DFT results

compound; case; functional; remark; change in adsorbate binding energy from the clean surface (positive = weakened, negative = strengthened) [eV]
IrCp(CO)2 adsorbed on Ir(111) precovered with 5.6 NH per nm²; 1.61 nm² cell; RPBE//rev-vdW-DF2; "the same calculation in rev-vdW-DF2 missed its lab check on clean surfaces; the layer rearranges into a lower form than its reference; an adsorbate's ring lies on the surface, and has nearly left its metal; the layer has a lower arrangement that the search missed; the search may have missed a lower arrangement of the layer; it binds differently on the clean surface"; 1.02
HCOO adsorbed on Ru(0001) precovered with 1.9 chd per nm²; 1.59 nm² cell, chd: 1,3-cyclohexadiene; RPBE//rev-vdW-DF2; "the same calculation in rev-vdW-DF2 missed its lab check on clean surfaces; the clean surface's cell may differ in width"; 0.12
Cu(Me-amd) adsorbed on Al-terminated θ-CuAl2(001) precovered with 2.2 Me-amd per nm²; 1.83 nm² cell, Me-amd: N,N'-dimethylacetamidinate; RPBE//rev-vdW-DF2; "the same calculation in rev-vdW-DF2 missed its lab check on clean surfaces; the surface itself rearranges; it may split as it lands; an adsorbed state may be short-lived; the layer has a lower arrangement that the search missed; the clean surface's cell may differ in width"; 1.42
SiH3SiH2SiH2 on Cl-precovered (7.2 Cl/nm²) Ru/Si-terminated CsCl-type RuSi(110); simulation cell of 0.97 nm² in the surface plane; r2SCAN+rVV10//rev-vdW-DF2; "the same calculation in rev-vdW-DF2 missed its lab check on clean surfaces; the surface itself rearranges; the layer rearranges into a higher form than its reference, and a lower one may exist; an adsorbate has partly split"; 2.58
Mo(CH2CHCHCH2)3 adsorbed on CO-precovered Mo(110) with 9.1 CO per nm²; simulation cell of 1.75 nm² in the surface plane; optB88-vdW//rev-vdW-DF2; "the same calculation in rev-vdW-DF2 missed its lab check on clean surfaces; the program warned about an electronic state; includes a transfer of charge that depends on the cell, and is probably overstated; an adsorbed state may be short-lived; it binds differently on the clean surface"; 4.75
Co(iPr-amd)2 adsorbed on Si-terminated CoSi2(111) precovered with 4.0 CH3 per nm²; 1.49 nm² cell, iPr-amd: N,N'-diisopropylacetamidinate; rev-vdW-DF2; "this method missed its lab check on clean surfaces; it binds differently on the clean surface"; 1.33
CHOH on EtCp-precovered Rh(111) (1.9 EtCp/nm²); simulation cell of 1.57 nm² in the surface plane; optB88-vdW//rev-vdW-DF2; "the same calculation in rev-vdW-DF2 missed its lab check on clean surfaces; the clean surface's cell may differ in width"; 0.05
TaI5 adsorbed on Si-terminated TaSi2(10-12) precovered with 13.8 H per nm²; 1.53 nm² cell; rev-vdW-DF2; "this method missed its lab check on clean surfaces; an adsorbed state may be short-lived; the clean surface was searched harder than the layer; it binds differently on the clean surface"; 1.55
Al(CH3)2Cl(ads) on Al3Sc(111) (Al/Sc-terminated, precovered with Cp at 3.0 × 10¹⁴ cm⁻²); simulation cell of 2.03 nm² in the surface plane; optB88-vdW//rev-vdW-DF2; "the same calculation in rev-vdW-DF2 missed its lab check on clean surfaces; the surface itself rearranges; an adsorbed state may be short-lived; may include a further rebuilding of the surface; the clean surface's cell may differ in width"; 0.41
SiHCl3 adsorbed on Si-terminated Mo3Si(110) precovered with 8.9 Cl per nm²; simulation cell of 1.35 nm² in the surface plane; RPBE//rev-vdW-DF2; "the same calculation in rev-vdW-DF2 missed its lab check on clean surfaces; it binds differently on the clean surface"; -0.09
Ni(CO)4 adsorbed on the CH3-precovered (3.2 nm⁻²), Al/Ni-terminated NiAl(110) surface; simulation cell of 0.94 nm² in the surface plane; RPBE//rev-vdW-DF2; "the same calculation in rev-vdW-DF2 missed its lab check on clean surfaces; it may split as it lands"; 0.19
SiHCl3 adsorbed on Co/Si-terminated CoSi(100) precovered with 1.9 (EtCp) per nm²; 1.56 nm² cell; RPBE//rev-vdW-DF2; "the same calculation in rev-vdW-DF2 missed its lab check on clean surfaces; it may split as it lands; a pose with a barely broken bond is lower; an adsorbed state may be short-lived; the clean surface's cell may differ in width; it binds differently on the clean surface"; 0.38
SiH4 adsorbed on Si-terminated NbSi2(10-12) precovered with 7.8 CH3 per nm²; 1.53 nm² cell; optB88-vdW//rev-vdW-DF2; "the same calculation in rev-vdW-DF2 missed its lab check on clean surfaces; the surface itself rearranges; the layer rearranges into a higher form than its reference, and a lower one may exist; an adsorbed state may be short-lived; may include a further rebuilding of the surface"; 0.63
Ni(dmap)2 adsorbed on Ni/Si-terminated NiSi(111) precovered with 10.4 O per nm²; 1.54 nm² cell, dmap: 1-dimethylamino-2-propoxide; rev-vdW-DF2; "this method missed its lab check on clean surfaces; the surface itself rearranges; the layer rearranges into a lower form than its reference; an adsorbed state may be short-lived; the layer has a lower arrangement that the search missed; may include a further rebuilding of the surface; the clean surface was searched harder than the layer; it binds differently on the clean surface"; 1.55
AlH(CH3) adsorbed on Al-terminated Al3Ti(110) precovered with 10.0 Cl per nm²; 1.4 nm² cell; rev-vdW-DF2; "this method missed its lab check on clean surfaces; the surface itself rearranges; the layer rearranges into a lower form than its reference; an adsorbed state may be short-lived; may include a further rebuilding of the surface; it binds differently on the clean surface"; 0.36
IrCl(CO)3 adsorbed on (110)-oriented, Al/Ir-terminated IrAl after prior adsorption of 7.8 H atoms per nm²; simulation cell of 1.02 nm² in the surface plane; r2SCAN+rVV10//rev-vdW-DF2; "the same calculation in rev-vdW-DF2 missed its lab check on clean surfaces; a bond is so stretched that an adsorbate may be little more than its pieces; an adsorbed state may be short-lived; it may split as it lands"; -0.22
SiH3SiH2 adsorbed on Si-terminated tetragonal MoSi2(112) precovered with 2.4 (CH3)3CN per nm²; simulation cell of 1.65 nm² in the surface plane; r2SCAN+rVV10//rev-vdW-DF2; "the same calculation in rev-vdW-DF2 missed its lab check on clean surfaces; the clean surface's cell may differ in width"; 0.50